DFT results

* O-covered Mo(110) (0.50 ML, threefold sites, 2×1), surface Mo atom (bonded to O and 10 Mo, and to F of the adsorbate; 1.1 Å below the adsorbate-free surface's top heavy atom; one of 4 alike) beside reacted F2 (split into 2 × F (on Mo)), coverage 0.89 per nm²: r2SCAN+rVV10 (remark: other products may be lower) bond length Mo-O 2.05 Å, shortest bond length Mo-Mo 2.54 Å, longest bond length Mo-Mo 3.25 Å, bond length Mo-F (to the adsorbate) 2.32 Å